DFT results

Compound & Symmetry & Case & Theory & Result \\
\hline
Ga$_{3}$HfSe$_{3}$S$_{2}$ & P3m1 & - & r²SCAN & G-modulus 16 GPa; modulus of elasticity in tension 40 GPa \\
(120)-oriented Te$_{2}$SO$_{7}$ surface & Pmn2$_{1}$ & - & r2SCAN+rVV10 & E$_{surf}$ 0.47 J/m^2 \\
Mg11As4Se5 & I-4m2 & neutral Se vacancy & r²SCAN & net moment change per monovacancy (ΔM$_{vac}$) 0.00 Bohr magnetons \\
MgHf$_{3}$N$_{4}$ & P6$_{3}$/mmc & - & r²SCAN & V/N 11.4 Å^3/atom \\
(110)-oriented Ga$_{3}$Al$_{4}$SbAs$_{6}$ surface & Imm2 & - & r²SCAN & E$_{surf}$ 0.89 J/m^2 \\
Sr$_{7}$Cu$_{24}$CdO$_{32}$ & Cmmm & - & r2SCAN+U & maximum local magnetic moment 0.63 Bohr magnetons; magnetization 0.00 T \\
LaAuN$_{2}$ & P2/m & - & HSE06 & calculated band gap E$_{g}$ 0.00 eV \\
VW$_{3}$C$_{4}$ & P6$_{3}$/mmc & - & PBEsol & total magnetic moment per atom 0.00 μB per atom \\